First-principles data

r2SCAN+rVV10 gives the reaction Sb (adatom) + As (top layer) → Sb (top layer) + As (adatom) (incorporation of an adatom) on unpassivated clean GaAs(110) surface (1.35 nm² cell) a mean bond length ⟨d(Sb–host)⟩ for Sb in the first surface layer of 2.63 Å.